Simulation summary

Within HSE06, Cl_i diffusion in sinoite (N2OSi2) (path: the lowest for long-range travel along one line, charge -1) (remark: not checked against measurements) is found to have a lowest principal value of the elastic dipole difference, saddle point minus orientation-averaged ground state (positive = expansive) of -4.9 eV, a middle eigenvalue of ΔP = P_saddle − ⟨P_ground state⟩, with ⟨ ⟩ the average over orientations (positive for lattice expansion) of 3.0 eV and a highest principal value of the activation elastic dipole tensor (saddle point minus orientation-averaged ground state, positive for expansion) of 6.1 eV.
Vacancy-mediated Hf diffusion on the Al sublattice in α-Al2O3 in R-3c, No. 167 (path: the lowest for long-range travel within one plane, charge -2) was studied in r2SCAN (remark: not checked against measurements), where its lowest principal value of the elastic dipole difference, saddle point minus orientation-averaged ground state (positive = expansive) equals 0.0 eV, its middle eigenvalue of ΔP = P_saddle − ⟨P_ground state⟩, with ⟨ ⟩ the average over orientations (positive for lattice expansion) equals 3.3 eV and its highest principal value of the activation elastic dipole tensor (saddle point minus orientation-averaged ground state, positive for expansion) equals 19.5 eV.